First-principles data

With DFT-PBEsol, we obtain for monoclinic HgAlGa₃Sb₄Te [Pm, #6] an energy of mixing from HgGa4Sb4Te and HgAl4Sb4Te in the R3m structure of 0.664 meV/atom. Calculations on monoclinic HgAl₂Ga₂Sb₄Te [Pm, #6] with DFT-PBEsol yield an energy of mixing from HgGa4Sb4Te and HgAl4Sb4Te in the R3m structure of 3.475 meV/atom.